First-principles data

Crystal	Symmetry	Theory	Remark	Energy of mixing from Ba2CdSb2 and Sr2CdSb2 in the Cmc21 structure [meV/atom]
ordered Ba₀.₅Sr₁.₅CdSb₂	Cm, #8	SCAN	doubtful: it includes the strain energy of another functional's geometry	16.14